Formula; Space group; Case; Functional; Remark; Result
4-formula-unit SrTiO3 perovskite supercell with 3 Ba substituted for Sr; -; lowest arrangement found, (111) film clamped to the lattice of SrRuO3, space group Pm, pseudocubic axes a ≤ b ≤ c; PBEsol on r²SCAN+rVV10 geometries; "not checked against measurements; for one orientation of the dopants"; "mean Born effective charge of Ti along a 6.75 e; mean Born effective charge of Ti along b 6.71 e; mean Born effective charge of Ti along c 6.71 e; mean Born effective charge of O along a -3.16 e; mean Born effective charge of O along b -3.15 e; mean Born effective charge of O along c -3.15 e"
a-SiO2 with an OH site density of 4.1 sites/nm²; -; butyltrihydroxysilane adsorbed, A = 1.45 nm², P = 10 Pa; transition-state theory on optB88-vdW//r²SCAN+rVV10; "not checked against measurements; one patch of a glass that a learned potential made; the slab has a lower form"; log10 of the equilibrium fractional coverage by the intact molecule, ignoring reactions (250 °C) -1.6
amorphous In-Ga-Zn-O (In:Ga:Zn = 2:1:3); -; "In atom (bonded to 5 O; 3.56 Å from the defect) at an O vacancy holding two H (charge +2; as one H on metal and a hydroxyl; the missing O was bonded to 1 In and 3 Zn; nearest metals Zn at 1.7 Å, Zn at 2.2 Å, Zn at 2.2 Å, In at 2.5 Å and Zn at 3.0 Å)"; r²SCAN; "such values missed their lab check, which had only other elements; a learned potential made the glass"; "quadrupole coupling C_Q of ¹¹⁵In 178 MHz; field-gradient asymmetry η 0.57"
CHCCHC* dissociation to 2 CHC* on Ru(0001); -; -; harmonic transition-state theory on r²SCAN+rVV10//rev-vdW-DF2; the same calculation in rev-vdW-DF2 missed its lab check on barriers; "log10 of the forward rate constant in s⁻¹ (200 °C) 1.0; log10 of the forward rate constant in s⁻¹ (300 °C) 3.2; log10 of the forward rate constant in s⁻¹ (400 °C) 4.8; log10 of the backward rate constant in s⁻¹ (300 °C, per site at unit coverages) 1.1"
gaseous MnOF; -; name: fluorooxomanganese; ωB97M-V without VV10//ωB97X-D3(BJ); "not checked against measurements; spin-contaminated"; mean static electronic polarizability 4.53 Å³
amorphous In-Ga-Zn-O (In:Ga:Zn = 10:1:1); -; O atom (bonded to 4 In at 2.09 to 2.27 Å), no defects, quench #4; LAK on r²SCAN geometries; "such values missed their lab check; a learned potential made the glass"; quadrupole coupling C_Q of ¹⁷O -1.58 MHz
bixbyite In2O3; Ia-3, cubic; Mg(In), +1 charge state, total spin 1, In site with 6 bonds to O averaging 2.19 Å, approximate point group C1; DD-PBE0 on HSE06 geometries; a lower, rearranged state exists; "net spin on all the In atoms -0.05 electrons; net spin on all the Mg atoms -0.01 electrons; net spin on all the O atoms 2.06 electrons"
Pt2YB; P6222, hexagonal; r²SCAN geometry; LAK; -; mean Fermi velocity 3.40 ×10⁵ m/s